[HSE03] Sc4PdNi3 (space group R-3m, no. 166): near-Fermi-level density of states (DOS, window half-width ≈ 0.4 eV) = 0.557 states/eV per atom
[HISS] CoAl5 (space group P-3m1, no. 164) (remark: doubtful: the cells may be in different spin or electronic states, so their differences needn't come from the stated change): spin polarisation near the Fermi level = 6.51 %, highest spin magnetic moment among all atomic sites = 1.764 Bohr magnetons